{"compound": "cyclo[CCCHCHCH] surface species on ruthenium (10-11)", "method": "rev-vdW-DF2", "d(C_ads–Ru_surf), shortest [Å]": 2.06, "max. C-C bond length (adsorbate) [Å]": 1.48, "largest C-H bond length inside the adsorbate [Å]": 1.10}